bare Co(0001), C atom (bonded to 2 H, C and I) of intact adsorbed EtI, coverage 1.19 per nm² by PBEsol ΔSCF on r2SCAN+rVV10 geometries (remark: its lab check passed, but had no case like this; at best metastable, as a reacted form is lower) -> C 1s binding energy (referenced to the Fermi level, calibrated to one measured line) 284.18 eV